DFT results

rev-vdW-DF2 run on adsorbed WOI3 on Si-terminated tetragonal WSi2(112) (remark: the surface itself rearranges; some starts fell apart, so it may be short-lived) finished: shortest bond from adsorbate W to surface Si = 2.53 Å, shortest bond from adsorbate W to surface W = 3.13 Å, shortest bond from adsorbate I to surface Si = 2.67 Å, shortest bond from adsorbate O to surface Si = 1.67 Å, shortest bond from adsorbate O to surface W = 2.20 Å, longest W-I bond length within the adsorbate = 3.00 Å
ωB97M-V/SMD//B3LYP-D4 with no outer waters run on complex formation equilibrium H3PO4 + [Zr(OH)2(H2O)6]²⁺ ⇌ [Zr(H2PO4)(OH)(H2O)6]²⁺ + H2O in aqueous medium, ligand, in any protonation state: phosphate (remark: not checked against measurements, and ωB97M-V/SMD's mean absolute error on binding constants is 8.1 log units) finished: log10 of the equilibrium constant at 25 °C = 6.4, standard Gibbs energy of reaction at 25 °C = -36.6 kJ/mol
RPBE on r2SCAN+rVV10 geometries run on one Na atom on unsupported monolayer h-BN with one missing N atom (remark: the same calculation in r2SCAN+rVV10 missed its lab check) finished: binding energy (at its deepest site, against the free atom, positive if bound) = 0.92 eV, energy relative to the free atom (at the transition state for passing through) = 3.90 eV, energy relative to an adatom on the pristine sheet (at its deepest site) = -0.94 eV, energy relative to an adatom on the pristine sheet (at the transition state for passing through) = 3.88 eV
transition-state theory on rev-vdW-DF2//r2SCAN+rVV10 run on bare Ru(0001), reaction RuO4 → RuO3* + O* at a full inhibitor layer of benzenethiol (bound by PhSH → C6H5* + S* + ½ H2; 1.9 per nm²), less one molecule per cell,, 1.57 nm² cell, gas at 10 Pa (remark: not checked against measurements; a higher saddle may lie on the way; a structure isn't fully relaxed; from a constrained structure, not a true saddle; its electronic state is in doubt; with estimated vibrations) finished: log10 of the net rate per site in s⁻¹, ignoring competing reactions (150 °C) = 4.3
harmonic transition-state theory on r2SCAN+rVV10//rev-vdW-DF2 run on the reaction 2 NH* → NH2* + N* on N-terminated ε-TaN(10-11) (remark: the same calculation in rev-vdW-DF2 missed its lab check on barriers; a much lower path may exist) finished: log10 of the forward rate constant in s⁻¹ (200 °C, per site at unit coverages) = -8.6, log10 of the forward rate constant in s⁻¹ (300 °C, per site at unit coverages) = -4.9, log10 of the forward rate constant in s⁻¹ (400 °C, per site at unit coverages) = -2.4, log10 of the backward rate constant in s⁻¹ (300 °C, per site at unit coverages) = 1.1
binary-encounter-Bethe (BEB) theory on Hartree-Fock orbitals with an ωB97M-V threshold run on gaseous Si(nPr)(OMe)2, name: dimethoxo(propyl)silicon (remark: not checked against measurements) finished: total electron-impact ionization cross section at 50 eV = 17.9 Å², total electron-impact ionization cross section at 70 eV = 19.2 Å², total electron-impact ionization cross section at 100 eV = 19.0 Å², total electron-impact ionization cross section at 200 eV = 15.3 Å², total electron-impact ionization cross section at 500 eV = 9.07 Å², total electron-impact ionization cross section at 1000 eV = 5.52 Å²
DFT (r2SCAN) run on amorphous InZnO_x (In/Zn = 2/1), O atom (bonded to 2 In and 2 Zn; 2.95 Å from the defect) at interstitial H (charge -1; as H on metal; nearest metals Zn at 1.7 Å, In at 1.8 Å, Zn at 3.0 Å, In at 3.2 Å and In at 3.3 Å) (remark: not checked against measurements; a learned potential made the glass; usually not the lowest form at this charge; without the cell's charged background, about 0.2 eV higher per unit of positive charge; with the core hole its sign may differ) finished: initial-state O 1s binding-energy shift (relative to its element's mean in the defect-free film) = 0.25 eV, initial-state O 1s binding-energy shift (relative to the same atom without the defect) = 0.17 eV
HSE06 on r2SCAN geometries run on reduced-density amorphous InGaZnO4 (ρ = 4.75 g cm⁻³), Ga atom (bonded to 4 O; 3.24 Å from the defect) at an O vacancy (charge +2; the missing O was bonded to 1 In and 2 Zn; nearest metals In at 2.3 Å, Zn at 2.5 Å, Zn at 2.8 Å, Ga at 3.2 Å and Ga at 3.4 Å) (remark: such values missed their lab check; a learned potential made the glass) finished: quadrupole coupling C_Q of ⁷¹Ga = 23.6 MHz
r2SCAN+rVV10 run on wurtzite-structure AlN containing 8.33 at.% zinc and 8.33 at.% zirconium relative to total cations, (0001) epitaxial film, -1% biaxial strain, alloy modeled by one Al40Zn4Zr4N48 SQS (remark: this method missed its lab check) finished: electromechanical coupling kt² = 6.5 %
r2SCAN+rVV10 run on free-standing rhombohedral (R3) HfO2(111) slab with 5 cation layers, indexed on a 5.1 × 5.1 × 5.1 Å cell, with 1 × (OH⁻ added on the positive face and H⁺ added on the negative face) per 44 Å² cell, faces named by its polarization as cut (remark: not checked against measurements; the film left that phase as it relaxed, and what it became depends on the search) finished: mean cation Bader charge in cation layer 1 (counted from the polarization's positive face) = 2.64 e, mean cation Bader charge in cation layer 2 (counted from the polarization's positive face) = 2.66 e, mean cation Bader charge in cation layer 3 (counted from the polarization's positive face) = 2.66 e, mean cation Bader charge in cation layer 4 (counted from the polarization's positive face) = 2.66 e, mean cation Bader charge in cation layer 5 (counted from the polarization's positive face) = 2.64 e
rev-vdW-DF2 run on hexafluorobutadiene adsorbed on bare W(110), 0.88 intact molecules per nm² (remark: the same calculation in r2SCAN+rVV10 missed its lab check; at best metastable, as a reacted form is lower in r2SCAN+rVV10) finished: adsorption energy (negative if bound) = -2.73 eV
DFT (r2SCAN) run on amorphous In-Ga-Zn-O (In:Ga:Zn = 5:1:6), O atom (bonded to 2 In, 1 Ga and 1 Zn at 1.88 to 2.33 Å), quenched, defect-free, sample ID 3 (remark: such values missed their lab check; a learned potential made the glass) finished: quadrupole coupling C_Q of ¹⁷O = -3.10 MHz, field-gradient asymmetry η = 0.56
RPBE//r2SCAN+rVV10 run on H-covered 4H-SiC(0001) with bilayer steps, reaction CH3(g) + H* → CH4(g) (abstraction by a radical) at a surface C atom at a step's edge, 2.62 nm² cell (remark: not checked against measurements) finished: adsorption energy before reaction (negative if bound) = 0.04 eV, reaction energy (from the separated reactants to the separated products) = -0.41 eV, reaction energy (from the separated reactants to the adsorbed products, before desorption) = -0.33 eV, desorption energy of the gaseous product = -0.07 eV
RPBE//rev-vdW-DF2 run on reaction SiCl* + H* → HCl* + Si* on Si-terminated hexagonal MoSi2(10-11) (remark: not checked against measurements) finished: reaction energy (each species adsorbed separately) = 1.16 eV
a mean-field microkinetic model on optB88-vdW//rev-vdW-DF2 (worse than guessing on published processes) run on thermal ALD of Ni2Si on Ni-terminated δ-Ni2Si(100) (axes b < a < c) from NiCp(NO), then SiH2Cl2, doses: 10 Pa for 2 s then 100 Pa for 10 s, with 5 s purges (remark: this model missed its lab check; the precursor already loosens a ligand as it lands; the model has no sink for the precursor's carbon, so any that stays limits growth; some by-products' volatility is assumed; self-limited growth, off the film's composition, with solid Si3N4 favoured) finished: net Ni growth per cycle (100 °C) = 2.3 atoms/nm², net Si growth per cycle (100 °C) = 2.3 atoms/nm²
DD-r2SCAN run on c-boron nitride, point defect Cr_B, ground-state configuration in each charge state (remark: not checked against measurements) finished: lowest principal value of the elastic dipole (positive if it expands the crystal) (charge -1, Fermi level at the valence band top) = 26.3 eV, middle principal value of the elastic dipole (positive if it expands the crystal) (charge -1, Fermi level at the valence band top) = 32.8 eV, highest principal value of the elastic dipole (positive if it expands the crystal) (charge -1, Fermi level at the valence band top) = 32.8 eV
HSE06 ΔSCF on r2SCAN+rVV10 geometries run on bare α-Al2O3(0001), Cl atom (in Cl5Si2; bonded to Si, and to Al of the surface; Cl-Si 2.20 Å, Cl-surface Al 2.51 Å; one of 2 alike) of reacted Si2Cl6 (split into Cl5Si2 (on Al and O) and Cl (on Al)), coverage 0.73 per nm² (remark: its lab check passed, but had no case like this; other products may be lower) finished: core-level Cl 2p3/2 binding energy (from the vacuum level of the adsorbate-free surface, calibrated to one measured line) = 204.32 eV
PBEsol ΔSCF on r2SCAN+rVV10 geometries run on (101) surface of α-cristobalite SiO2 with a single-silanol density of 4.9 nm⁻², Cl atom (in ClF2; bonded to 2 F, and to O of the surface) of reacted ClF3 (split into ClF2HO (with OH from the slab, with no bond to the surface) and F (on Si)), adsorbed at an areal density of 0.61/nm² (remark: its lab check passed, but had no case like this; other products may be lower; less sure, as electrons probably drifted into a level that the hole pulls down) finished: core-level Cl 2p3/2 binding energy (from the vacuum level of the adsorbate-free surface, calibrated to one measured line) = 210.21 eV
HISS run on monoclinic zirconium(IV) oxide, point defect Rh_Zr, total magnetic moment 1 μB for q = -2 and 0 μB for q = -3 (remark: one charge is never the lowest (negative U); the host also self-traps holes; such values missed their lab check) finished: emission width at 0 K (hole capture at charge -3) = 0.51 eV
PBE0-D3(BJ) run on gaseous TiCl3(NCO) finished: Ti-Cl distance (centre to ligand) = 2.169 Å, Ti-N distance (centre to ligand) = 1.849 Å, intrinsic atomic orbital charge on the central Ti = 1.25 e, Bader charge on the central Ti = 2.13 e
DFT (r2SCAN) run on Ni3Si (Pm-3m), Si on Ni's site paired with one Ni vacancy (remark: this method missed its lab check on diffusion in compounds; uses lower magnetic states in which it wasn't relaxed) finished: migration barrier = 1.13 eV, activation energy of diffusion, formation plus migration (stoichiometric crystal at 300 °C) = 3.45 eV
ωB97M-V//r2SCAN+rVV10 run on SnO2(110) (rutile, fluorinated, F coverage 9.3 nm⁻²), reaction Sn(CH3)* + 3 F* → Sn vacancy + SnF3(CH3)(g) at a top Sn atom (originally bonded to 5 O and 1 F), 1.29 nm² surface cell (remark: not checked against measurements; a state may be metastable; sensitive to the slab's thickness) finished: desorption energy of the etch product = 5.76 eV
DFT (r2SCAN) run on amorphous In-Zn oxide (In:Zn = 1:1), In atom (neighbours O at 2.07, 2.11, 2.16, 2.16 and 2.25 Å; nearest metal Zn at 2.91 Å; 5.29 Å from the defect) at an O vacancy (charge +1; the missing O was bonded to 2 In and 3 Zn; nearest metals Zn at 1.9 Å, In at 2.2 Å, Zn at 2.4 Å, Zn at 2.6 Å and In at 2.6 Å) (remark: not checked against measurements; a learned potential made the glass; it may ionize in a larger cell; this method's Ga and In couplings were 30 to 70% too small in two measured radicals; the isotropic part lacks core polarization; this form is never the stable one in HSE06) finished: isotropic ¹¹⁵In hyperfine coupling = 101 MHz, principal ¹¹⁵In hyperfine value (smallest in size) = 97.0 MHz, principal ¹¹⁵In hyperfine value (middle in size) = 98.0 MHz, principal ¹¹⁵In hyperfine value (largest in size) = 107 MHz
r2SCAN+rVV10 run on chlorine-modified NiSi(010) (initially bare, 3.5 adsorbed Cl/nm², Pnma indexing with b as the smallest lattice constant), 1.13 nm² surface cell (remark: the starting surface has a lower form) finished: number of broken back bonds in the cell = 0.0
transition-state theory on RPBE//r2SCAN+rVV10 run on (111)-oriented silicon in which every top surface atom carries one H atom, etch step (*Si)Si(OH)3 + H2O(g) + NH3(g) → *SiH + NH3(g) + Si(OH)4(g) (H2O breaking the last Si-Si back bond, with NH3 as the proton's relay; once the site has reacted with 2 H2O), 1.15 nm² surface cell (remark: r2SCAN+rVV10 missed its lab check on barriers; a higher saddle may lie on the way) finished: log10 of the rate constant of crossing the barrier in s⁻¹ (from the adsorbed state, 25 °C) = -9.7, log10 of the rate constant of crossing the barrier in s⁻¹ (from the adsorbed state, 250 °C) = -1.0, log10 of the rate constant of crossing the barrier in s⁻¹ (from the adsorbed state, 600 °C) = 3.6
r2SCAN+rVV10 run on polar orthorhombic (Pca21) Hf0.5Zr0.5O2 with Ti on 6.25% of the cation sites, +3% biaxially strained (111) film, disorder represented by a single Hf15Zr15Ti2O64 SQS, concerted polarization flip via Pbcm as the oxygens pass between cations from one side of their plane to the other (remark: this method missed its lab check; real films switch at far lower fields) finished: intrinsic coercive field from the path's steepest slope (forward) = 14.9 MV/cm, intrinsic coercive field from the path's steepest slope (backward) = 16.0 MV/cm
a collision-limit estimate on r2SCAN-D4//PBE0-D3(BJ) with Lindemann falloff run on gas-phase reaction MoOCl2 → MoOCl + Cl (remark: not checked against measurements) finished: log10 of an upper bound on the rate constant in s⁻¹ (300 °C, in 100 Pa of N2) = -25.8
r2SCAN+rVV10 run on polar orthorhombic (Pca21) ZrO2 with Sr on 6.25% of the cation sites and compensating vacancies on 3.12% of the O sites, (001) film at 0% biaxial strain, one quasi-random Zr30Sr2O62 cell (remark: not checked against measurements) finished: mean static permittivity (at fixed strain) = 25.5, static permittivity normal to the film (at fixed strain) = 28.8, mean optical permittivity = 4.92, static permittivity along the long axis a (at fixed strain) = 22.2, static permittivity along b (at fixed strain) = 25.6, static permittivity along the polar axis c (at fixed strain) = 28.8
r2SCAN+rVV10 on rescaled rev-vdW-DF2 geometries run on As in place of one Al atom in the top plane of the Al/Co-terminated CoAl(110) surface (remark: the same calculation in rev-vdW-DF2 missed its lab check on pure metals; the slab may have a lower magnetic state) finished: substitution energy (As taken from gaseous AsH3 minus 3/2 H2, Al returned to solid Al) = -0.96 eV, segregation energy (from the like site 4.1 Å deep, negative if this site is favored) = -1.88 eV
HSE06 on r2SCAN geometries run on amorphous GaZnO_x (Ga/Zn = 1/2), Ga atom (neighbours O at 1.84, 1.85, 1.88 and 1.95 Å; nearest metal Zn at 2.81 Å; 2.1 Å from the defect) at an O vacancy holding one H (charge 0; as H on metal; the missing O was bonded to 3 Ga; nearest metals Ga at 1.7 Å, Ga at 1.9 Å, Ga at 2.1 Å, Zn at 2.6 Å and Zn at 3.4 Å) (remark: a learned potential made the glass; it may ionize in a larger cell; this form is never the stable one in HSE06) finished: net s spin on the atom (in its PAW sphere) = 0.011 electrons, net p spin on the atom (in its PAW sphere) = 0.017 electrons, net d spin on the atom (in its PAW sphere) = 0.010 electrons
PBEsol on HSE06 geometries run on beta-trisilicon tetranitride (P63/m), (O_N + P_Si) complex, charge -1, spin 1/2, on the N site with 3 Si at a mean 1.73 Å, about C1 symmetry, nucleus: Si with 4 N at 1.72 to 1.74 Å, 2.58 Å from the atom with the most spin (remark: this charge is never the stable one; the isotropic part lacks core polarization) finished: isotropic ²⁹Si hyperfine coupling a = -13.5 MHz, axial ²⁹Si hyperfine coupling b (A∥ = a + 2b) = -2.56 MHz
PBE0-D3(BJ)//ωB97X-D3(BJ) run on the gas-phase dissociation CoCl(tmeda) → Co(tmeda) + Cl, tmeda: tetramethylethylenediamine (remark: not checked against measurements; a ground state's spin is unsure) finished: bond dissociation energy at 0 K = 5.05 eV